DFT results

At the AFQMC level, Sr₂BiBr (R3̄m) shows an energy of cohesion of 3.390 eV atom⁻¹. According to AFQMC, fluorite CdF2 (Fm-3m) has an energy of cohesion of 3.427 eV atom⁻¹. Experiment gives it a cohesive energy of 229.8 kcal/mol, or 3.322 eV per atom. According to AFQMC, Br (P2₁/c) has an energy of cohesion of 1.356 eV atom⁻¹. In experiments on Br (solid, Cmce), the cohesive energy is 1.22 eV per atom (0 K). At the AFQMC level, AlSiO₃ (P3̄1m) shows an energy of cohesion of 6.313 eV atom⁻¹. At the AFQMC level, Be₄Se₃S (I4mm) shows an energy of cohesion of 4.010 eV atom⁻¹. According to AFQMC, SrO2 (C2/c) has an energy of cohesion of 4.475 eV atom⁻¹. According to AFQMC, SrMgC2O6 (R-3) has an energy of cohesion of 5.823 eV atom⁻¹. According to AFQMC, KBiTe₂ (R3m) has an energy of cohesion of 2.747 eV atom⁻¹. At the AFQMC level, RbTlSe (R3m) shows an energy of cohesion of 2.736 eV atom⁻¹. At the AFQMC level, SrB₂C₂ (I4/mcm) shows an energy of cohesion of 6.094 eV atom⁻¹. At the AFQMC level, AgAlS₂ (R3̄m) shows an energy of cohesion of 4.006 eV atom⁻¹. At the AFQMC level, Na2HOCl (P4mm) shows an energy of cohesion of 3.459 eV atom⁻¹. At the AFQMC level, B₃N₂P (C222) shows an energy of cohesion of 5.769 eV atom⁻¹. At the AFQMC level, zinc-blende CdS (F-43m) shows an energy of cohesion of 2.857 eV atom⁻¹. As measured, CdS (P63mc) has a cohesive energy of 2.84 eV per atom (heats of formation). At the AFQMC level, TlInTeS₄ (I4̄) shows an energy of cohesion of 3.027 eV atom⁻¹. At the AFQMC level, Na₂SeO₄ (I4̄2m) shows an energy of cohesion of 3.758 eV atom⁻¹.